## Ru
LDA results
lowest ω_opt(Γ) (< 0 if imaginary): 203.5 cm-1